Zr4FePt in P4/mcc | DFT (r2SCAN) | Curie–Weiss temperature 298 K
Ra2SrOsO6 in I4/m | DFT (r2SCAN) (remark: With all its spins parallel, the crystal lies 7.4 meV per spin above this order in r2SCAN, which is far more than in the model. So its spins don't follow the model, and none of these values can be relied on) | Curie–Weiss temperature 30 K
HfMoMn4 in F-43m | DFT (r2SCAN) | Curie–Weiss temperature -2130 K
EuCu4P3 in P4/mmm | r²SCAN+U | Curie–Weiss temperature 37 K
V2Co2Pd in P4/mbm | DFT (r2SCAN) | Curie–Weiss temperature 144 K | magnon energy bandwidth 197 meV | highest magnon speed 26 km s⁻¹
MgMnN2 in R-3m | DFT (r2SCAN) | Curie–Weiss temperature -191 K
MgFeAlCr3O8 in P1 | DFT (r2SCAN) | Curie–Weiss temperature -230 K
HfTi5Pd6 in Cmmm | DFT (r2SCAN) | Curie–Weiss temperature 203 K
Mn5SnO8 in C2 | DFT (r2SCAN) | Curie–Weiss temperature -399 K
La4FeZn in C2/c | DFT (r2SCAN) | Curie–Weiss temperature 744 K
La2CoCu in P2_1/m | DFT (r2SCAN) | Curie–Weiss temperature -35 K
EuAg4In8 in I4/mmm | r²SCAN+U | Curie–Weiss temperature -10 K
TiFeAs in P-62m | DFT (r2SCAN) | Curie–Weiss temperature -136 K